Simulation summary

Crystal; Space group; System; Method; Remark; Top optical phonon [cm-1]
K4ZnSb2; R-3m; +1% biaxial strain in the (10-10) plane; DFT (r2SCAN); without LO-TO splitting; 281